CoCrB in No. 62 | r2SCAN | energy of formation -0.22 eV/atom
Tc2Mo2Ti3 in No. 166 | r2SCAN | shear modulus 94 GPa | Young's modulus 244 GPa
GaCd2AgS4 in No. 31 | r2SCAN | net moment 0.00 μB/atom
Ba4Na2O5 in No. 166 | r2SCAN+rVV10 | shear modulus 30 GPa | Young's modulus 80 GPa
Ba7Al12O25 in R3m | HSE06 | volume 18.8 Å³/atom
CoLiP in No. 62 | r2SCAN | bulk modulus 127 GPa
NaSbN2 in No. 166 | r2SCAN+rVV10 | energy of formation -0.06 eV/atom
ZrCuSn in P63/mmc, (10-13) surface | r2SCAN | work function 3.87 eV
BeMgTe2 in No. 122 | HSE06 | calculated band gap 2.85 eV
LaIr2Ga2 in P4/nmm, (101) surface | r2SCAN | adsorption energy of whole CH4 in r2SCAN -0.17 eV
V7FeAg7BaF48 in No. 12 | r2SCAN (remark: the magnetic order is undecided) | largest atomic moment 3.33 μB | magnetisation 0.05 T | lead of parallel spins over the best other order 0.0 meV per magnetic atom
GaAsO4 in P2/c | r2SCAN+rVV10 | bulk modulus 35 GPa
IrPt4NiCu4Te11I4 in No. 12, (001) surface plane | r2SCAN | adsorption energy of H by r2SCAN 0.43 eV | adsorption energy of S by r2SCAN 0.85 eV | adsorption energy of H less that of S by r2SCAN -0.42 eV
InCu2BSe4 in No. 82 | r2SCANh | calculated band gap 1.66 eV
GaRuThH2 in No. 194, (10-12) surface plane | r2SCAN | surface energy 1.18 J/m2
LuCo15Ga16 in Fm-3m | r2SCAN | net moment 0.06 μB/atom
gadolinium oxytelluride in No. 139 | r2SCAN+rVV10 | calculated band gap 1.78 eV
Al2RhLi in No. 225, (331) surface plane | r2SCAN+rVV10 | surface energy 1.64 J/m2
CdBe4Te5 in Cmc21, interstitial H | r2SCAN+rVV10, against HSE06's band edges | defect's deepest level, from the nearer band edge 0.69 eV | defect's donor level, below the conduction-band bottom 2.00 eV | defect's acceptor level, above the valence-band top 0.69 eV | formation energy of interstitial H⁺ at the valence-band top 1.38 eV
AlZn17ZrLa17Si18 in No. 25 | r2SCAN | energy of formation -0.70 eV/atom
MoPbBa2O6 in No. 36 | r2SCAN | energy of formation -2.43 eV/atom
Ru8B3 in No. 194 | r2SCAN | bulk modulus 314 GPa
TiSmO2N in No. 4 | G₀W₀@r2SCAN (remark: 4f levels left out) | least direct gap by G0W0 from r2SCAN 3.16 eV | excess of the least direct gap over the band gap by G0W0 from r2SCAN 0.07 eV
Cr8O21 in P-1 | r2SCAN+U | volume 14.0 Å³/atom